## an O vacancy holding one H in amorphous In-La oxide (In:La = 5:1), 5 sampled sites that can trap electrons, Fermi level at the conduction band minimum
DD-PBE0 results
remark: a learned potential made the glass; not checked against measurements
share of sites whose stable charge is +1: 100 %